Computed values

## (111)-oriented CoSi$_{2}$ with a bare surface ending in the atomic planes Si, Co, Si, F atom (bonded to Si of the surface; one of 3 alike) of reacted SF6 (split into F3S (on Co) and 3 × F (on Si)), coverage 0.91 per nm²
RPBE ΔSCF on r2SCAN+rVV10 geometries results
remark: not checked against measurements; other products may be lower
core-level F 1s binding-energy shift (relative to F bonded to S in gaseous SF6, after adding the adsorbate-free surface's work function): -4.84 eV

## aluminum nitride, Mn$_{\mathrm{i}}$
G0W0@r2SCAN + r2SCAN relaxation energies results
remark: a lower state may be missing; less sure for a partly filled d or f shell; the host's gap may be too narrow; not converged with the cell's size; not checked against measurements
transition level above valence band (+2/+1): 2.94 eV

## model SiOCH: methylated a-SiO$_{2}$, 2.8 Si-CH$_{3}$ nm⁻², 1.4 OH nm⁻², reaction [C2H3O2]* + HfCl4 → Cl* + [C2H3O2]HfCl3 at a full inhibitor layer of acetic acid (bound by AcOH + OH* → C2H3O2* + H2O; 0.7 per nm²), 1.45 nm² cell, gas at 10 Pa
transition-state theory on ωB97M-V//r2SCAN+rVV10 results
remark: not checked against measurements; one patch of a glass that a learned potential made; the slab may have a lower form; with estimated vibrations
log10 of the net rate per site in s⁻¹, ignoring competing reactions (150 °C): -4.7
log10 of the net rate per site in s⁻¹, ignoring competing reactions (250 °C): -4.0
log10 of the net rate per site in s⁻¹, ignoring competing reactions (350 °C): -3.6

## bare amorphous InGaZnO4, C atom (bonded to 3 H and C; one of 2 alike) of intact adsorbed ZnEt2, coverage 0.86 per nm²
r2SCAN ΔSCF on r2SCAN+rVV10 geometries results
remark: its lab check passed, but had no case like this; one small patch, and a learned potential made the glass; at best metastable, as a reacted form is lower
core-level C 1s binding energy (from the vacuum level of the adsorbate-free surface, calibrated to one measured line): 290.15 eV

## Mo_3 adsorbed on a 2D h-BN monolayer, lowest form found, unreacted with the surface
DFT (PBEsol) results
remark: the same calculation in r2SCAN+rVV10 missed its lab check
binding energy per atom against isolated adatoms (positive if bound): 2.88 eV
energy to detach one atom as an isolated adatom: 3.99 eV
energy per atom relative to the bulk metal: 4.08 eV
binding energy per atom against free atoms (positive if bound): 3.04 eV

## Sc at the Σ5 (210)[001] symmetric tilt grain boundary in fcc Ir, substituting for Ir, 3.03 solute atoms per nm²
PBEsol + Landauer transport results
remark: the same calculation in r2SCAN missed its lab check on pure metals' clean boundaries; may not be converged
specific resistance added to the clean boundary's: 0.164 fΩ m²
specific resistance: 0.612 fΩ m²
mean electron reflection probability: 55.8 %
Landauer conductance per area: 0.9120 ×10¹⁵ S/m²

## the gas-phase dissociative ionization e⁻ + SiF3(SH) → SiF2(SH) + F⁺ + 2 e⁻
PBE0-D3(BJ)//ωB97X-D3(BJ) results
remark: not checked against measurements
thermochemical threshold energy at 0 K: 24.01 eV

## the gas-phase reaction CH3CH2SH + Si(O)(OSiH3)3 → CH2CH2SH + Si(OH)(OSiH3)3, second reactant: a molecular model of a non-bridging oxygen, which is an Si-O radical; surface modeled: silica
transition-state theory with Eckart tunneling on PBE0-D3(BJ)//ωB97X-D3(BJ) results
remark: not checked against measurements; overstated, as the saddle lies below the reactants
log10 of the rate constant in cm³ molecule⁻¹ s⁻¹ (100 °C, high-pressure limit): -13.4
log10 of the rate constant in cm³ molecule⁻¹ s⁻¹ (200 °C, high-pressure limit): -14.1
log10 of the rate constant in cm³ molecule⁻¹ s⁻¹ (300 °C, high-pressure limit): -14.6
log10 of the rate constant in cm³ molecule⁻¹ s⁻¹ (400 °C, high-pressure limit): -14.8

## H_i defect in amorphous In-Ga-Zn oxide, cation ratio In:Ga:Zn = 1:1:2, 162-atom sample no. 6
DD-PBE0 + transition-state theory with r2SCAN prefactors results
remark: a learned potential made the glass; the activation energy is too high, to judge by measurements
log10 of the defect's diffusivity in cm²/s (charge +1, at 100 °C): -18.1
log10 of the defect's diffusivity in cm²/s (charge +1, at 200 °C): -14.4
log10 of the defect's diffusivity in cm²/s (charge +1, at 300 °C): -12.1
log10 of the defect's diffusivity in cm²/s (charge +1, at 400 °C): -10.5

## polar orthorhombic (Pca21) ZrO2 with Gd on 6.25% of the cation sites and Ta on 6.25% of the cation sites, stress-free, one quasi-random Zr28Gd2Ta2O64 cell
HSE06 on r2SCAN+rVV10 geometries results
remark: not checked against measurements; 4f levels left out
calculated band gap (counting any defect levels): 5.27 eV

## molybdenum disilicide [I4/mmm, #139], Mn_Mo at the (110) stacking fault, with a shift of 1/4[1-11]
r2SCAN meta-GGA results
magnetic moment of Mn (far from the fault): 1.45 μB

## single gas-phase pair of neutral O and Re atoms, lowest electronic state found, relative to the separate atoms
scalar-relativistic CCSD(T) results
remark: not checked against measurements
interaction energy (0.2 Å apart): 9373.5 eV
interaction energy (0.3 Å apart): 3729.7 eV
interaction energy (0.35 Å apart): 2483.9 eV
interaction energy (0.4 Å apart): 1707.8 eV
interaction energy (0.45 Å apart): 1211.4 eV
interaction energy (0.5 Å apart): 879.5 eV

## H_i near the Al$_{2}$O$_{3}$/GaN(0001) interface, 2.5 Å into the GaN from interface 1, the Ga face, (0001), of GaN against Al2O3, bonded to 1 N at charge +1, bonded to 2 Ga at charge -1
HISS results
remark: one site in one model; one charge is only metastable; its depth differs with its charge; the same calculation in HSE06 missed its lab check
transition level above valence band of GaN (+1/0): 4.93 eV

## Ga-Zn-O in the amorphous phase (Ga:Zn at. ratio 1:1), O atom (bonded to 2 Ga and 2 Zn; 3.48 Å from the defect) at interstitial H (charge -1; as a hydroxyl; nearest metals Ga at 2.4 Å, Ga at 2.5 Å, Zn at 2.5 Å, Ga at 2.7 Å and Ga at 2.9 Å)
r2SCAN meta-GGA results
remark: such values missed their lab check; a learned potential made the glass; metals trap two of the electrons, and in HSE06 such forms are almost never as stable as charge +1; includes a lasting rearrangement of the glass
quadrupole coupling C_Q of ¹⁷O: -4.15 MHz
field-gradient asymmetry η: 0.87

## non-crystalline Si$_{3}$N$_{4}$ with 4.3 surface NH$_{2}$ and 4.3 surface NH per square nanometer, reaction AlH3(NMe3) → AlH3* + NMe3 (AlH3(NMe3) = trihydrido(trimethylamine)aluminium), 1.16 nm² cell
optB88-vdW//r2SCAN+rVV10 results
remark: not checked against measurements; its edge-sharing tetrahedra may be unusually reactive; one patch of a glass that a learned potential made; the slab has a lower form
reaction energy (from the separated reactants to the adsorbed products): -1.02 eV
reaction energy (from the separated reactants to the separated products): -0.34 eV
desorption energy of the gaseous product: 0.68 eV

## zinc-blende boron arsenide, O$_{\mathrm{As}}$, charge -1, 2 unpaired electrons, O relaxed off the site, no free-carrier scattering, 1e20 defects/cm³
r2SCAN + T-matrix and Boltzmann transport results
remark: this method missed its lab check on dopants that give free carriers; leaves out scattering by the defect's spin or reorientation
lattice thermal conductivity at 200 K: 154 W/(m K)
lattice thermal conductivity at 400 K: 94.3 W/(m K)
lattice thermal conductivity at 600 K: 75.5 W/(m K)

## amorphous Ta2O5 with 4.7 OH per nm², reaction [C2H5O]* + MoCl5 → Cl* + [C2H5O]MoCl4 at a full inhibitor layer of ethanol (bound by EtOH + OH* → C2H5O* + H2O; 4.7 per nm²), 1.27 nm² cell, gas at 10 Pa
transition-state theory on HSE06-D3(BJ)//r2SCAN+rVV10 results
remark: not checked against measurements; a higher saddle may lie on the way; from a constrained structure, not a true saddle; one patch of a glass that a learned potential made; the products lie above the transition state; the slab has a lower form; the top may be a constrained point on the way into the layer; with estimated vibrations
Arrhenius activation energy of the reaction from the adsorbed state (400 °C): 0.14 eV
log10 of the rate constant of the reaction from the adsorbed state in s⁻¹ (400 °C): 11.1
log10 of the reaction probability per collision (400 °C): -1.6

## platinum silicide [Pnma, #62], freestanding 0.54 nm (010) film, 3 atomic layers
r2SCAN meta-GGA results
relaxed interlayer spacing (layers 1 and 2 from the top): 1.679 Å
relaxed interlayer spacing (layers 2 and 3 from the top): 1.679 Å

## hydroxylated monoclinic HfO$_{2}$($\bar{1}$11) surface (2.3 terminal OH/nm², 2.3 bridging OH/nm²), surface O atom (bonded to H and Hf, and to Ga of the adsorbate; accepting an H bond from O; 0.1 Å above the adsorbate-free surface's top heavy atom) beside intact adsorbed GaMe3, coverage 0.76 per nm²
r2SCAN+rVV10 results
bond length O-H: 0.96 Å
bond length O-Hf: 2.13 Å
bond length O-Ga (to the adsorbate): 2.07 Å
hydrogen-bond length from H to its acceptor (accepted from O): 1.98 Å

## Ta [Im-3m], in tension along [110], other stresses relaxed
r2SCAN meta-GGA results
remark: past the first instability in r2SCAN
volume change (at 10% tensile strain): 3.3 %
volume change (at 12.5% tensile strain): 4.7 %
volume change (at 15% tensile strain): 6.1 %
volume change (at 17.5% tensile strain): 7.5 %
volume change (at 20% tensile strain): 8.8 %
volume change (at 22.5% tensile strain): 10.4 %

## amorphous oxide with a metal composition of In:Ga:Zn = 1:2:1, O atom (bonded to 1 In and 2 Ga; 3.80 Å from the defect) at an O vacancy holding two H (charge +2; as one H on metal and a hydroxyl; the missing O was bonded to 1 Ga and 3 Zn; nearest metals Zn at 1.8 Å, Zn at 1.9 Å, Zn at 2.1 Å, Ga at 2.4 Å and In at 3.4 Å)
r2SCAN meta-GGA results
remark: not checked against measurements; a learned potential made the glass; without the cell's charged background, about 0.2 eV higher per unit of positive charge; with the core hole its sign may differ
initial-state O 1s binding-energy shift (relative to its element's mean in the defect-free film): -0.10 eV
initial-state O 1s binding-energy shift (relative to the same atom without the defect): 0.38 eV

## pristine Ru(0001), ordered monolayer of the amine C12H27N (R-NH2 → RNH2*, R = dodecyl), 3.97 molecules per nm², 1 per cell
BEEF-vdW on rev-vdW-DF2 geometries results
remark: not checked against measurements
reaction energy per molecule (from the uncoated surface and the gas, negative if favourable): -1.41 eV
work function of the uncoated surface: 5.23 eV

## gaseous InH2(OEt), name: ethoxodihydridoindium
ωB97M-V//ωB97X-D3(BJ) results
In 5p share of the extra electron's orbital in the relaxed anion: 59 %
In 5s share of the extra electron's orbital in the relaxed anion: 18 %
H 1s share of the extra electron's orbital in the relaxed anion: 12 %
O 2p share of the extra electron's orbital in the relaxed anion: 6 %
share of the extra electron's orbital in the relaxed anion that lies outside the free atoms' occupied shells: 5 %
root-mean-square radius of the extra electron's orbital in the relaxed anion: 2.1 Å

## orthorhombic Cu2GeSe3 [Imm2], r2SCAN structure, axes a < c < b
r2SCAN meta-GGA results
remark: it has a gap, or nearly one, in some functional, so may be no metal
product ρλ of resistivity and mean free path (constant mean free path, along a): 65.0 ×10⁻¹⁶ Ω m²
product ρλ of resistivity and mean free path (constant mean free path, along b): 279 ×10⁻¹⁶ Ω m²
product ρλ of resistivity and mean free path (constant mean free path, along c): 156 ×10⁻¹⁶ Ω m²
product ρλ of resistivity and mean free path (constant mean free path, from the conductivity's mean over directions): 118 ×10⁻¹⁶ Ω m²